Simulation summary

r2SCAN+rVV10 gives C7H13Cl2N3OPt (P-1) a DOS effective mass md* of the conduction band of 6.1 m_e, an effective conduction band density of states (300 K) of 3.8e+20 cm^-3, an energy separation to the next conduction band of 0.17 eV, a hole effective mass of 12 m_e, a mdh* of 11 m_e and a NV (300 K) of 8.6e+20 cm^-3. DFT-r2SCAN gives SrHfP2O8 (C2/m) a DOS effective mass md* of the conduction band of 2.3 m_e, an effective conduction band density of states (300 K) of 9e+19 cm^-3, an energy separation to the next conduction band of 0.37 eV, a hole effective mass of 4.1 m_e, a mdh* of 8.0 m_e and a NV (300 K) of 5.7e+20 cm^-3. r2SCAN+U gives TaGaMnO6 (P42nm) a DOS effective mass md* of the conduction band of 1.0 m_e, an effective conduction band density of states (300 K) of 2.5e+19 cm^-3, an energy of the next same-spin conduction band above the lowest conduction band of 0.25 eV, a hole effective mass of 1.7 m_e, a mdh* of 1.7 m_e and a NV (300 K) of 5.7e+19 cm^-3. r2SCAN+rVV10 predicts that Rb2CeAg2Se4 (C2/m) has a DOS effective mass md* of the conduction band of 27 m_e, an effective conduction band density of states (300 K) of 3.5e+21 cm^-3, an energy separation to the next conduction band of 0.01 eV, a hole effective mass of 1.3 m_e, a mdh* of 3.2 m_e and a NV (300 K) of 1.4e+20 cm^-3. DFT-r2SCAN predicts that LuK3F6 (C2/m) has a DOS effective mass md* of the conduction band of 0.58 m_e, an effective conduction band density of states (300 K) of 1.1e+19 cm^-3, an energy separation to the next conduction band of 2.53 eV and an energy separation ΔE to the next valence band of 0.00 eV. r2SCAN+rVV10 gives C10H14F3NO3S (P21) a DOS effective mass md* of the conduction band of 19 m_e, an effective conduction band density of states (300 K) of 2.1e+21 cm^-3, an energy separation to the next conduction band of 0.00 eV, a hole effective mass of 4.9 m_e, a mdh* of 6.1 m_e and a NV (300 K) of 3.8e+20 cm^-3. r2SCAN+rVV10 gives ScK2CsCl6 (R3) a DOS effective mass md* of the conduction band of 21 m_e, an effective conduction band density of states (300 K) of 2.4e+21 cm^-3, an energy separation to the next conduction band of 0.00 eV, a hole effective mass of 20 m_e, a mdh* of 25 m_e and a NV (300 K) of 3.1e+21 cm^-3. r2SCAN+U predicts that ULuF6 (Fm-3m) has a DOS effective mass md* of the conduction band of 0.39 m_e, an effective conduction band density of states (300 K) of 6.2e+18 cm^-3, an energy of the next same-spin conduction band above the lowest conduction band of 1.38 eV, a ΔE from CBM to opposite-spin CBM of 0.13 eV, a mdh* of 47 m_e and a NV (300 K) of 8.2e+21 cm^-3.